DFT results

Task: estimate the r²SCAN result for Na-doped ZnTe (F-43m, 6.25% of Zn sites substituted, 1.1×10²¹ cm⁻³) (periodic array of neutral dopants, at the undoped r2SCAN+rVV10 lattice, site symmetry -43m) (remark: not checked against measurements).
Answer: interatomic distance from Na averaged over its first nearest neighbors (1NN) 2.843 Å, off-centre displacement of sodium 0.00 Å and avg. NN bond length of the replaced host atom (undoped) 2.633 Å